formula	symmetry	system	theory	remark	result
hydroxylated m-HfO2(-111) termination (per nm²: 2.3 terminal OH, 2.3 μ-OH, 2.3 H2O)	-	surface Hf atom (bonded to 6 O, and to O of the adsorbate; 2.0 Å below the adsorbate-free surface's top heavy atom) beside intact adsorbed iPrOH, surface concentration Γ = 0.76 nm⁻²	r2SCAN+rVV10	-	d_min(Hf–O) 2.03 Å; largest bond length d(Hf–O) 2.28 Å; hafnium–oxygen bond distance to the adsorbate 2.31 Å
180° domain wall on (010) in polar orthorhombic (Pca21) Zr0.929Ce0.071O2	-	wall type with switched tetragonal distortion and zero relative shift of the polar layers, equivalent locally to Pbca, one random distribution of the cations, 168 sites in the model	HSE06 on r2SCAN+rVV10 geometries	not checked against measurements	domain wall energy per unit area -3 mJ/m²
wurtzite ZnO	P63mc	N on O's site next to interstitial Li, charge +1, spin 1/2, about Cs symmetry, nucleus: O with 4 Zn at 1.94 to 2.01 Å, 3.24 Å from the atom with the most spin, mean of 2 alike	PBEsol on HSE06 geometries	-	¹⁷O isotropic hyperfine coupling constant -2.03 MHz; ¹⁷O dipolar hyperfine coupling T (A∥ = a_iso + 2T) -7.03 MHz; nuclear quadrupole coupling constant of ¹⁷O -0.64 MHz; Voronoi spin population of the atom 0.041 electrons
amorphous In-Zn oxide (In:Zn = 5:1)	-	In atom (bonded to 6 O; to 5 O without the defect; 2.88 Å from the defect) at interstitial H (charge -1; as a hydroxyl; nearest metals Zn at 2.4 Å, In at 2.6 Å, In at 2.6 Å, In at 2.7 Å and In at 2.9 Å)	HSE06 on r2SCAN geometries	such values missed their lab check, which had only other elements; a learned potential made the glass; metals trap two of the electrons, and in HSE06 such forms are almost never as stable as charge +1; includes a lasting rearrangement of the glass	¹¹⁵In nuclear quadrupole coupling constant (C_Q) 163 MHz